Computed values

Compound  Space group  Method  Result
tetragonal LaRuRhSi2  I-4m2, no. 119  DFT-r2SCAN  electrons per atom (filled shells, La 5d) 2.1; band centre from the Fermi level (filled shells, La 5d) -2.91 eV; electrons per atom (filled shells, La 4f) 0.2; band centre from the Fermi level (filled shells, La 4f) -2.21 eV; electrons per atom (filled shells, Ru 4d) 7.5; band centre from the Fermi level (filled shells, Ru 4d) -2.66 eV
orthorhombic PuNi2GeH  Cmcm, no. 63  DFT-r2SCAN  electrons per atom (filled shells, Ge 4s) 1.3; band centre from the Fermi level (filled shells, Ge 4s) -9.49 eV; electrons per atom (filled shells, Ge 4p) 3.0; band centre from the Fermi level (filled shells, Ge 4p) -3.60 eV; electrons per atom (filled shells, H 1s) 1.1; band centre from the Fermi level (filled shells, H 1s) -6.18 eV